Calculated properties

With LC-ωPBE-D3(BJ)/SMD//B3LYP-D4, we obtain for the attack of F⁻(aq) that cleaves the Ga–O linkage in Ga(OH)$_{2}$(H$_{2}$O)–OSi(OH)$_{3}$ (a molecular model of gallium silicate) (with 3 extra explicit water molecules and 1 M etchant, route where the new group first attaches to the metal) (remark: this method missed its lab check; includes the metal's uptake of water; the metal may hold too few waters; forms with a further bridge, which can be much lower, were left out) a Gibbs energy of the reactant complex relative to the separated reactants (25 °C) of -12.3 kJ/mol, a Gibbs energy of the intermediate relative to the separated reactants (with the bond whole and a new group other than water on the metal, 25 °C) of -24.3 kJ/mol and a Gibbs energy of the second transition state relative to the separated reactants (Ga-O breaks and 2 H transfers, 25 °C) of 27.9 kJ/mol.

With r²SCAN-D4/SMD//B3LYP-D4, we obtain for the aqueous cleavage of the Ga-O bond of Ga(OH)2(H2O)-OSn(OH)3 (a cluster model of an oxide of In, Ga, Zn or Sn, such as IGZO or ITO) by H2O2 (keeping its O-O bond) (with 3 extra explicit water molecules and 1 M etchant, route where the new group first attaches to the metal) (remark: this method missed its lab check; includes the metal's uptake of water; the metal may hold too few waters; forms with a further bridge, which can be much lower, were left out) a Gibbs energy of the reactant complex relative to the separated reactants (25 °C) of -80.4 kJ/mol, a Gibbs energy of the first transition state relative to the separated reactants (Ga-O forms and H transfer, 25 °C) of -64.4 kJ/mol, a Gibbs energy of the second transition state relative to the separated reactants (Ga-O breaks, 25 °C) of -38.9 kJ/mol and a Gibbs energy of the product complex relative to the separated reactants (25 °C) of -59.0 kJ/mol.